Calculated properties

At the r2SCAN+D3(BJ)-ATM level, neutral antisite P on the In sublattice (next to 4 As) in orthorhombic In$_8$PAs$_6$Sb [Fmm2, #42] (32-atom supercell) shows a calculated HOMO-LUMO gap of 0.016 eV.
According to PBEsol, neutral antisite Cd on the Hg sublattice (site 1 of 3) in trigonal Cd$_3$Hg$_3$S$_5$Te [P3m1, #156] (36-atom supercell) has a calculated HOMO-LUMO gap of 0.000 eV.